Simulation summary

Q: What does r2SCAN meta-GGA give for orthorhombic RuNi2Si6 (Immm) (remark: doubtful: it includes the strain energy of another functional's geometry)?
A: The formation enthalpy is -0.4 eV atom⁻¹.

Task: estimate the r2SCAN meta-GGA result for a neutral Nb monovacancy (V_Nb) (next to 1 C and 5 N) in tetragonal Nb5CN4 (I4/m) (30-atom cell, from the pure elements) (remark: doubtful: it includes the strain energy of another functional's geometry).
Answer: formation energy E_f 0.6 eV

Task: estimate the PET-OMat-S (machine-learned potential) result for vanadium substituting for Sc in NiAs-type ScTe (under +1% of biaxial strain in the (0001) plane, 1 in 18).
Answer: substitution energy 2.1 eV

Task: estimate the DFT (PBE) result for Ge2Si (Pm).
Answer: a 5.644 Å, b 4.009 Å and cell length c 12.02 Å

Task: estimate the r2SCAN meta-GGA result for a neutral Mo monovacancy (V_Mo) (site 2 of 2) in hexagonal ordered W0.25Mo0.75N (P-6m2) (32-atom cell).
Answer: average DOS within approximately ±0.4 eV of the Fermi level 0.370 states/eV per atom

Q: What does DFT (PBEsol) give for the (0001) surface plane of corundum-type In2O3 (9.8 Å film)?
A: The surface energy per unit area is 1.2 J m⁻².

Task: estimate the r2SCAN meta-GGA result for a freestanding sheet of monoclinic ordered Sn0.5Ge0.5S2 (P2/m) (2 layers).
Answer: electron affinity (EA) 5.6 eV

Task: estimate the DFT (PBE) result for the (100) surface plane of tetragonal Re3Ir (I4/mmm) (5.8 Å film).
Answer: average DOS within approximately ±0.2 eV of the Fermi level 1.316 states/eV per atom

Task: estimate the PBE+D3 result for cubic ordered Li2Zn0.5Cd0.5Cl4 (F-43m).
Answer: formation enthalpy -1.7 eV atom⁻¹

Task: estimate the DFT (PBEsol) result for trigonal Ti2CrCN2 (P-3m1).
Answer: a 2.989 Å and cell length c 7.139 Å

Task: estimate the DFT-LDA result for the (001) surface plane of cubic ZrOS (8.5 Å film).
Answer: electron affinity (EA) 3.2 eV

Q: What does MACE-MPA-0 (machine-learned potential) give for the (110) surface plane of anatase (TiO2) (9.3 Å film)?
A: The surface energy per unit area is 1.1 J m⁻².
When TiO2 (anatase, I41/amd) is measured, the mean surface energy is 0.74 J/m² (anhydrous surface).

Task: estimate the DFT (PBEsol) result for the (11-20) surface plane of rhombohedral ordered In0.4Ga0.6P0.2As0.8 (R3m) (6.1 Å film).
Answer: electron affinity (EA) 4.7 eV

Q: What does DFT (PBEsol) give for the (100) surface of CoNiGeSi (P21) (13.5 Å film)?
A: The surface energy per unit area is 1.4 J m⁻².

Task: estimate the PET-OMAD-S (machine-learned potential) result for a freestanding sheet of BiSc3Se2Te4.
Answer: formation enthalpy -1.1 eV atom⁻¹

Task: estimate the HSE06@PBE result for Ga4TeSeS2 (Pm).
Answer: calculated bandgap energy 2.0 eV